half-Heusler TmNiSb (100) on a cubic BaSnO<sub>3</sub> (100) substrate / r²SCAN+rVV10 / W<sub>sep</sub>: 2.00 J/m2 / shortest interatomic distance across the interface: 1.90 Å / interfacial dipole: 0.503 eV